CsRbRu₂S₄ (Cm) was studied in r²SCAN+rVV10, where its m*_DOS (electrons) equals 7.2 m_e, its electron effective density of states (Nc) at 300 K equals 4.8e+20 cm^-3, its spacing of the two lowest conduction bands in the spin channel of the CBM equals 0.00 eV, its valence-band hole effective mass equals 4.1 m_e, its hole DOS effective mass equals 5.9 m_e and its effective DOS Nv (T = 300 K) equals 3.6e+20 cm^-3.